O-site F dopant in amorphous InGaZnO (In/Ga/Zn = 2/1/3), oxygen site, original nearest neighbors: Ga 1.87 Å, Zn 1.97 Å, Zn 2.02 Å, Zn 2.20 Å
functional: HSE06 (relaxed in HSE06)
remark: a learned potential made the glass; not checked against measurements; one site in one model
reaction energy Er for occupying the vacant O site from ½F₂ (charge state going from 0 to +1, electron chemical potential at the CBM, negative if downhill): -4.99 eV
reaction energy Er for occupying the vacant O site from ½F₂ (charge state going from +2 to +1, electron chemical potential at the CBM, negative if downhill): -4.19 eV